Crystal	Space group	Functional	Remark	Result
TaPtCu	P-6m2	DFT (r2SCAN)	-	Cu quadrupolar coupling constant CQ (absolute value) 34.8 MHz; frequency of the uppermost Cu NQR line 17.4 MHz
RbNaSe	P4/nmm	r²SCAN+rVV10	-	hull distance 0.0 meV atom⁻¹; E_coh 2.86 eV per atom; volumetric mass density 3.42 g/cm³
rubidium metaphosphate	P21/c	DFT (r2SCAN)	-	n-type DOS effective mass 0.53 m_e; electron effective density of states (Nc) at room temperature 9.6e+18 cm⁻³; ΔE to next CB 0.81 eV; hole effective mass mp* 18 m_e; DOS effective mass m*_DOS (holes) 11 m_e; Nv at room temperature 9.1e+20 cm⁻³
Y3Mg2Pd2CuAl	Amm2	DFT (r2SCAN)	metallic, and in good metals electrons carry most of the heat	bulk/shear modulus ratio 2.74; longitudinal acoustic velocity 4.57 km/s; shear sound velocity 2.26 km/s; Debye-averaged speed of sound 2.54 km/s; θD 275 K; glass limit of κ_lat 0.67 W/m·K
SrCdBi2	I4/mmm	r²SCAN+rVV10	-	density of states at the Fermi energy 0.19 per eV per atom
TiNi4Rh	P6/mmm	DFT (r2SCAN)	-	volume 11.8 Å³/atom
Cu2IBr	I-42d	r²SCAN+rVV10	-	average Bader volume per Cu atom 15.9 Å³; average Bader volume per I atom 36.4 Å³; average Bader volume per Br atom 29.5 Å³
Ag3BiSe3	R3c	r²SCAN shifted to the HSE06 gap + spin-orbit coupling	-	no(589 nm) 4.48; index of refraction along c at a wavelength of 589 nm 4.76